## bare RuAl (110) substrate, F atom (in F5Mo; bonded to Mo) of reacted MoF6 (split into F5Mo (on Al and Ru) and F (on Al and Ru)), coverage 1.00 × 10¹⁴ cm⁻²
PBEsol ΔSCF on r2SCAN+rVV10 geometries results
remark: its lab check passed, but had no case like this; other products may be lower
F 1s core-electron binding energy (CEBE) from EF on a scale anchored to one measured line: 684.31 eV

## palladium adatom on a free-standing trigonal-prismatic (2H) MoS2 monolayer
dielectric-dependent range-separated hybrid r2SCAN results
ground-state charge for electron chemical potential at midgap: 0.00 e
highest accessible stable charge state q: 1 e
most negative stable charge state: 0.00 e

## gaseous Hf(nPr)(NMe2)3
PBE0-D3(BJ) results
coordination bond length Hf-C, central atom to ligand: 2.248 Å
coordination bond length Hf-N, central atom to ligand: 2.023 Å
intrinsic atomic orbital charge on the central Hf: 1.35 e
QTAIM atomic charge q(Hf) at the central atom: 2.38 e

## P42/nmc-phase ZrO2 (tetragonal), epitaxial constraint: polar phase (101), biaxial strain -3%, orientation chosen by lowest energy for this phase
LDA results
remark: not checked against measurements
shortest axis of the pseudocubic unit cell: 4.866 Å
length of the middle pseudocubic axis: 5.060 Å
longest pseudocubic lattice constant: 5.127 Å

## gas-phase dissociative ionization e⁻ + MoO2(OMe) → MoO2 + OCH3⁺ (rearranged) + 2 e⁻
r2SCAN-D4//ωB97X-D3(BJ) results
remark: not checked against measurements
thermochemical threshold at 0 K: 11.79 eV

## reaction SeOBr(g) → SeO(g) + Br(g)
B2GP-PLYP-D3(BJ)//ωB97X-D3(BJ) results
remark: not checked against measurements
bond dissociation energy (BDE) at 0 K: 1.68 eV

## the reaction C2H5* → C2H4* + H* on Ni(111)
rev-vdW-DF2 results
remark: not checked against measurements
reaction energy with each species adsorbed separately: -0.36 eV

## H-terminated Si(001)-(2×1) except at the reaction site, reaction SiH2Cl* + H* → SiH2* + HCl(g) (elimination from an adsorbed fragment; the group's Cl leaves with the other site's H) at the two atoms of one dimer (Ge-SiH2Cl and Ge-H), surface cell area 2.36 nm²
ωB97M-V//r2SCAN+rVV10 results
remark: not checked against measurements; a lower path may exist; the path's product lies well above the lowest
reverse activation energy from the adsorbed products: 0.32 eV

## amorphous Si2N2O with 1.7 NH2, 3.4 OH and 3.4 NH per nm², reaction O-H* + Si3H8 → O-SiH(SiH3)2* + H2, 1.18 nm² cell, gas at 10 Pa
transition-state theory on r2SCAN+rVV10 results
remark: this method missed its lab check on sticking probabilities; its edge-sharing tetrahedra may be unusually reactive; one patch of a glass that a learned potential made; the slab has a lower form
log10 of the net rate per site in s⁻¹ at 150 °C, ignoring competing reactions: -10.7
log10 of the net rate per site in s⁻¹ at 250 °C, ignoring competing reactions: -8.8
log10 of the net rate per site in s⁻¹ at 350 °C, ignoring competing reactions: -7.5
log10 of the net rate per site in s⁻¹ at 450 °C, ignoring competing reactions: -6.5

## SiC [P63mc], Ti on Si's site at the Si core of the basal 90° Shockley partial, 4H polytype, Burgers vector 1/3⟨1-100⟩, line along ⟨11-20⟩, glide plane (0001), core structure: glide set, with the single-period reconstruction, one defect per 12.3 Å of line
r²SCAN results
shortest interatomic distance from Ti in the bulk crystal (charge state 0): 2 Å
Löwdin charge of Ti in the bulk, charge state 0: 1.18 e
defect-induced volume change upon relaxation in the bulk, charge 0: 5.3 Å³

## Si(100)-(2×1), with one H on each dimer atom, reaction Si-H* + SiH2I2 → Si-SiH2I* + HI (ligand exchange on a hydrogen-ended surface), 1.18 nm² cell
ωB97M-V//r2SCAN+rVV10 with a CCSD(T) cluster correction results
remark: not checked against measurements
E_ads of the unreacted molecule (negative = bound): -0.49 eV
energy change on going from the separated reactants to the separated products: 0.32 eV
energy of the adsorbed products relative to the separated reactants, before desorption: 0.12 eV
E_des of the gaseous product: 0.20 eV

## the gas-phase reaction AlH2(MeCp) → AlH + MeCpH, MeCpH: 1-methylcyclopentadiene
transition-state theory on PBE0-D3(BJ) with Lindemann falloff results
remark: the same calculation in ωB97M-V missed its lab check on main-group rates; the saddle lies below the separated products; a bond opens before this saddle, over an unknown barrier
log₁₀ kub (s⁻¹), upper bound at T = 300 °C and p(N2) = 100 Pa: -5.6

## hydrogenated amorphous silicon carbon nitride (SiCN:H) with 21 at.% H (model composition Si46N32C26H28), one Ne atom, TS at the diffusion bottleneck of one supercell, ring containing 11 Si, 5 C and 6 N, centred 1.83 Å from the nearest atom of the undistorted network, closest approach Ne···H 1.97 Å
r2SCAN+rVV10 results
remark: the glass is a bond-switching model
ω_harm of the guest (highest mode, fixed host): 230 cm^-1
ω_harm of the guest (2nd highest mode, fixed host): 120 cm^-1

## adsorbate-free wurtzite-type ZnO(10-10), etch step CH3F(g) → CH3 (on 1 O) + F (on 2 Zn) (CH3F breaking its C-F bond), 1.34 nm² supercell
r2SCAN+rVV10 results
HOMO level of the slab before the etch step (E_vac = 0): -5.91 eV
vacuum-aligned LUMO level of the starting slab: -4.68 eV
change Δp in the outward component of the cell's electric dipole moment from the starting surface to the activated complex: 0.13 e Å

## (Lu, Ta) co-doped monoclinic Hf0.5Zr0.5O2 (P21/c) with 3.12% Lu and 3.12% Ta on the cation sites, fully relaxed, single Hf15Zr15LuTaO64 SQS
r2SCAN+rVV10 results
εr^S (static, mean): 18.7
smallest principal static relative permittivity, strain-clamped: 15.2
second-largest principal static permittivity at constant strain: 19.6
maximum principal value of the clamped static dielectric tensor (constant strain): 21.3

## gas-phase reaction HfF4(py) → HfF4 + pyridine, py: pyridine
a collision-limit estimate on CCSD(T)//PBE0-D3(BJ) results
remark: not checked against measurements
log10 of the upper limit to the high-pressure-limit rate constant (s⁻¹) at 200 °C: 5.4
log10 of the upper limit to the high-pressure-limit rate constant (s⁻¹) at 300 °C: 7.5
log10 of the upper limit to the high-pressure-limit rate constant (s⁻¹) at 400 °C: 9.0